Computed values

| Compound | Symmetry | System | Functional | Remark | Result | measured |
|---|---|---|---|---|---|---|
| Cs2NiRhS4 | P2/c | 2 + 2 superlattice | PET-OMat-S (machine-learned potential) | - | incompressibility 56 GPa | - |
| TiCoSi | Pnma | - | rSCAN | doubtful: it includes the strain energy of another functional's geometry | ΔE_f -0.8 eV atom⁻¹ | - |
| Rb2MnBr4 | I4/mmm | - | PET-OMat-S (machine-learned potential) | not the ground state | volume 36 A^3/atom | - |
| Nb6AlSb | Pm-3 | superlattice, 1/1 stacking | SevenNet-0 (machine-learned potential) | - | volume 18 A^3/atom | - |
| RbAlS2 | Ama2 | - | r2SCAN | - | electron band mass 0.39 m0 | - |
| cubic SrF2 | Fm-3m | - | DD-PBE0 | - | calculated E_gap 12.2 eV | - |
| TiVB2 | Amm2 | superlattice, 3/3 stacking | PBEsol | - | density of states N(E) averaged over approximately E_F ± 0.4 eV 0.469 states/eV per atom | - |
| BeHgSi2As4 | I-4 | - | HSE06 | - | unit cell dimension a 5.579 angstrom; lattice parameter c 10.93 angstrom; ρ 5.519 g cm⁻³; nearest-neighbor distance averaged over all atoms 2.351 angstrom; mean nearest-neighbour (NN) distance of silicon for a coordination number of 4 2.369 angstrom | - |
| PdPtB | Pmn21 | superlattice, 1/1 stacking | r2SCAN | - | volume 13 A^3/atom | - |
| 2H-AuAlO2 | P63/mmc | - | r2SCAN | - | ρ 9.794 g cm⁻³; nearest-neighbor distance averaged over all atoms 2.101 angstrom; unit cell dimension a 2.841 angstrom; lattice parameter c 12.41 angstrom; mean nearest-neighbour (NN) distance of gold for a coordination number of 12 2.768 angstrom | - |
| Ni4CuAu | P-3m1 | 2 + 2 superlattice | OFR2 | doubtful: it includes the strain energy of another functional's geometry | ΔE_f 0.2 eV atom⁻¹ | - |
| Pb3SnSe4 | C2/m | - | PBEsol | - | volume 28 A^3/atom | - |
| LaNiCu2 | R3m | - | RPA@r²SCAN | - | ΔE_f -0.2 eV atom⁻¹ | - |
| BaPtGaGe2 | I4mm | - | r2SCAN | - | ρ 8.364 g cm⁻³; nearest-neighbor distance averaged over all atoms 2.717 angstrom; unit cell dimension a 4.582 angstrom; lattice parameter c 10.35 angstrom; mean nearest-neighbour (NN) distance of germanium for a coordination number of 4 2.644 angstrom | - |
| Y3GaN | Pm-3m | - | rSCAN | - | density of states N(E) averaged over approximately E_F ± 0.4 eV 0.365 states/eV per atom | - |
| TiNb2Cd | P42/mmc | - | HSE06 | - | calculated E_gap 0.0 eV | - |
| Fe2CoAl2Ga2 | Fmmm | 1 + 1 superlattice | OFR2 | doubtful: it includes the strain energy of another functional's geometry | ΔE_f -0.2 eV atom⁻¹ | - |
| KInSb | C2/m | - | SG4 | doubtful: it includes the strain energy of another functional's geometry | ΔE_f -0.3 eV atom⁻¹ | - |
| BaGe2 | P-3m1 | - | r2SCAN | - | ρ 5.611 g cm⁻³; nearest-neighbor distance averaged over all atoms 2.848 angstrom; unit cell dimension a 4.242 angstrom; lattice parameter c 5.367 angstrom; mean nearest-neighbour (NN) distance of germanium for a coordination number of 3 2.620 angstrom | BaGe2 (orthorhombic BaSi2 type, Pnma): density = 5.14 g/cm³ |
| Ni4Si | Cmmm | - | r2SCAN | - | ΔE_f -0.2 eV atom⁻¹ | - |
| Li2TaNbO4 | P-3m1 | superlattice, 2/2 stacking | PBEsol | - | hole effective mass (harmonic mean over directions) 0.775 m0; Hill-averaged shear modulus G_H 112.5 GPa; Young's modulus E in the Hill approximation 276.3 GPa; Poisson's ratio (Voigt–Reuss–Hill average) 0.228; longitudinal wave speed c_L in a polycrystal 6.417 km/s; transverse wave speed c_T in a polycrystalline solid 3.809 km/s | - |
| Pd2AlCu | Pmma | 2 + 2 superlattice | HSE06 | - | calculated E_gap 0.0 eV | - |
| NbAsP | P2/m | superlattice, 1/1 stacking | r2SCAN | - | ΔE_f -0.7 eV atom⁻¹ | - |
| Sr2AuBi | Fm-3m | - | HSE06 | - | calculated E_gap 0.6 eV | - |
| Hf2Ta2WRu | P4/mmm | superlattice, 1/1 stacking | OFR2 | - | density of states N(E) averaged over approximately E_F ± 0.4 eV 0.934 states/eV per atom | - |
| Sr2Cu2AlGaN2 | P4mm | superlattice, 1/1 stacking | PET-MAD-S 1.6 (machine-learned potential) | - | incompressibility 81 GPa | - |
| NbIrSi | F-43m | - | GW (G0W0@HSE06) | - | calculated E_gap 0.9 eV | - |
| NiSnSb2 | P3m1 | - | PBEsol | - | density of states N(E) averaged over approximately E_F ± 0.4 eV 0.566 states/eV per atom | - |
| VFe2Pt2 | C2/m | - | PBEsol | doubtful | mean nearest-neighbour (NN) distance of platinum for a coordination number of 12 2.656 angstrom | - |
| Hf2Rh3 | I4/mmm | - | TM | doubtful: it includes the strain energy of another functional's geometry | ΔE_f -0.8 eV atom⁻¹ | - |
| Nb2Ir2SiGe | P-6m2 | - | PBEsol | - | volume 15 A^3/atom | - |
| LuKF4 | P4/mmm | - | PBEsol | - | median of the energy distribution of optical transitions 12.74 eV | - |